Within PBE+D3, GaIn2P2As (space group Imm2) is found to have a V/N of 25.2 A^3/atom.

AlScZnO4 (space group Imma) was studied in DFT (r2SCAN), where its V/N equals 10.6 A^3/atom.

Within DFT (PBEsol), Zn7S4Se3 (space group R3m) (R3m order with 43% unlike pairs) is found to have a V/N of 20.5 A^3/atom.

Within SevenNet-0 (machine-learned potential), Ni2CoFe (space group Pmmm) is found to have a V/N of 11.0 A^3/atom.